First-principles data

TiCoNiAl [P4mm] | DFT-PBE | lattice constant a: 2.985 Å | lattice constant c: 5.735 Å | density: 6.254 g/cm³ | mean distance to the nearest neighbour: 2.531 Å
Lu2GaAlO6 [No. 12] | HSE06@PBE | calculated band gap: 5.49 eV
Ge3C2 [No. 44], P = 4 GPa | GFN1-xTB (tight binding) | volume: 14.2 Å³/atom
SnVSeTe3 [P3m1] | DFT-PBE | calculated band gap: 0.00 eV
MgCdSn2O6 [No. 146], biaxially strained by +1% in the (0001) plane | DFT-PBE | mean electron mass: 0.21 m_e
GaIn2PAs2 [No. 119] | PET-MAD-S 1.6 (machine-learned potential) | volume: 25.6 Å³/atom
PtMn3 [No. 221], in the PtNi3 lattice | PW91 | net moment: 0.62 μB/atom
Mg6Sb3As [No. 166], P = 4 GPa | DFT-r2SCAN | volume: 25.4 Å³/atom
VNiF [R3m], -1.5% biaxial strain in the (0001) plane | DFT-PBE | density of states within about 0.2 eV of the Fermi level: 0.940 states/eV per atom | mean Fermi velocity: 2.687 10⁵ m/s | energy relative to the unstrained cell: 5.373 meV/atom | mean in-plane stress, positive in tension: -4.910 GPa
Ga2AlSbAs2 [No. 119] | DFT-PBEsol | lowest optical phonon at the zone centre (negative if imaginary): 56.68 cm⁻¹
TiW2NbSi4 [No. 25] | rSCAN | calculated band gap: 0.00 eV
Bi2MnFeO6 [No. 146], biaxially strained by +3% in the (0001) plane | LAK | calculated band gap: 0.00 eV
Cd2In2O5 [No. 194] | DFT-PBE (remark: doubtful: the gap is so narrow that the bands may be crossed or inverted) | calculated smallest direct gap: 0.094 eV
LaYO3 [No. 156], biaxially strained by +1.2% in the (0001) plane | DFT-PBE | static permittivity: 25.7; vs measured: LaYO3 (Pnma): static permittivity = 29 (film, La2O3 and Y2O3 combined 1:1)
Ba2AlNbO6 [P4/mmm] | MACE-MPA-0 (machine-learned potential) | volume: 13.4 Å³/atom
Sr3Fe2O5I2 [No. 139] | DFT-PBE (remark: doubtful: it includes the strain energy of another functional's geometry) | energy of formation: -1.98 eV/atom